Calculated properties

1. YAG garnet, Mo-on-Al substitution (Mo_{Al}), lattice site of multiplicity 16 and Wyckoff letter a, bonded to 6 O, bond lengths averaging 1.92 Å: HSE06 hybrid DFT (remark: this charge state isn't settled) shortest Mo–O separation, defect charge 0 2.08 Å, distance of the Mo atom from the lattice site, charge 0 0.00 Å, shortest Mo–O separation, defect charge -1 2.09 Å, distance of the Mo atom from the lattice site, charge -1 0.15 Å
2. rutile germanium dioxide in P4_2/mnm, Mo-on-Ge substitution (Mo_{Ge}): DD-RSH-CAM shortest Mo–O separation, defect charge -1 2.04 Å, distance of the Mo atom from the lattice site, charge -1 0.00 Å